Simulation summary

Calculations on an O vacancy holding one H (charge 0; as H on metal; the missing O was bonded to 2 In and 1 Zn; nearest metals In at 2.0 Å, Zn at 2.1 Å, In at 2.6 Å, Ga at 3.2 Å and Ga at 3.3 Å) in amorphous InGaZnO4 (cooled at 270 K/ps) with DFT-HSE06 (remark: not checked against measurements; a learned potential made the glass; it may ionize in a larger cell) yield an excess energy over the mean of the next higher and next lower charge states (positive means never the ground state) of 0.99 eV. Calculations on an O vacancy holding one H (charge 0; as H on metal; the missing O was bonded to 1 In, 1 Ga and 1 Zn; nearest metals Zn at 1.7 Å, Ga at 1.8 Å, In at 2.3 Å, Zn at 3.4 Å and Zn at 3.5 Å) in amorphous In-Ga-Zn oxide (In:Ga:Zn = 5:1:6) with DFT-HSE06 (remark: not checked against measurements; a learned potential made the glass; it may ionize in a larger cell) yield an excess energy over the mean of the next higher and next lower charge states (positive means never the ground state) of 0.83 eV. With DFT-HSE06, we obtain for an O vacancy holding one H (charge 0; as H on metal; the missing O was bonded to 1 In, 1 Ga and 2 Zn; nearest metals Ga at 1.9 Å, Zn at 2.0 Å, Zn at 2.3 Å, In at 2.8 Å and Ga at 3.6 Å) in amorphous oxide with a metal composition of In:Ga:Zn = 1:3:6 (remark: not checked against measurements; a learned potential made the glass; it may ionize in a larger cell) an excess energy over the mean of the next higher and next lower charge states (positive means never the ground state) of 0.63 eV. Calculations on an O vacancy holding one H (charge 0; as H on metal; the missing O was bonded to 1 In and 2 Ga; nearest metals Ga at 1.7 Å, In at 2.1 Å, Ga at 2.4 Å, In at 3.0 Å and Ga at 3.6 Å) in amorphous indium-gallium oxide (1:2 In:Ga) with DFT-HSE06 (remark: not checked against measurements; a learned potential made the glass; it may ionize in a larger cell) yield an excess energy over the mean of the next higher and next lower charge states (positive means never the ground state) of 0.82 eV. With DFT-HSE06, we obtain for interstitial H (charge 0; as a hydroxyl; nearest metals Ga at 2.1 Å, Ga at 2.4 Å, Zn at 2.4 Å, Ga at 2.6 Å and Ga at 3.3 Å) in amorphous oxide with a metal composition of In:Ga:Zn = 1:4:1 (remark: not checked against measurements; a learned potential made the glass; it may ionize in a larger cell) a negative-U indicator E(q) − [E(q+1) + E(q−1)]/2, positive if this form is never stable, counting only the hydride at -1 of 1.41 eV. With DFT-HSE06, we obtain for an O vacancy holding one H (charge 0; as H on metal; the missing O was bonded to 2 Ga and 1 Zn; nearest metals Ga at 1.7 Å, Ga at 1.9 Å, Zn at 2.6 Å, Ga at 3.0 Å and Ga at 3.2 Å) in amorphous oxide with a metal composition of In:Ga:Zn = 1:2:1 (remark: not checked against measurements; a learned potential made the glass; a separate and much higher structure than the next lower charge's; it may ionize in a larger cell) an excess energy over the mean of the next higher and next lower charge states (positive means never the ground state) of 2.86 eV. With DFT-HSE06, we obtain for interstitial H (charge 0; as H on metal; nearest metals Zn at 1.7 Å, In at 2.7 Å, In at 2.9 Å, Zn at 2.9 Å and In at 3.5 Å) in amorphous oxide with a metal composition of In:Ga:Zn = 5:1:3 (remark: not checked against measurements; a learned potential made the glass; the structure isn't a minimum in HSE06) a negative-U indicator E(q) − [E(q+1) + E(q−1)]/2, positive if this form is never stable, counting only the hydride at -1 of 1.92 eV. Calculations on an O vacancy holding one H (charge 0; as H on metal; the missing O was bonded to 1 Ga and 2 Zn; nearest metals Ga at 1.9 Å, Zn at 2.0 Å, Zn at 2.3 Å, In at 2.8 Å and Zn at 3.5 Å) in amorphous In-Ga-Zn oxide (In:Ga:Zn = 1:1:4) with DFT-HSE06 (remark: not checked against measurements; a learned potential made the glass; it may ionize in a larger cell) yield an excess energy over the mean of the next higher and next lower charge states (positive means never the ground state) of 1.06 eV.